PbCdSSe (space group P3m1), +0.5% uniaxial strain along [11-20] by PBE → hole conductivity effective mass (directional harmonic mean) 0.507 m_e, energy difference ΔE with respect to the unstrained lattice 0.073 meV atom⁻¹, stress along the uniaxial loading direction (positive for tension) 0.232 GPa
2H-SiGe, uniaxial strain ∥ [11-20]: +2.4% by r2SCAN → energy difference ΔE with respect to the unstrained lattice 6.086 meV atom⁻¹, stress along the uniaxial loading direction (positive for tension) 3.741 GPa
indium gallium nitride InGaN2 (space group P-4m2, tetragonal) by PET-OMat-S (machine-learned potential) → volume 13.8 A^3/atom
Ta2HfNbCo6Ge2 (space group P3m1, trigonal) by PBE → formation enthalpy -0.37 eV/atom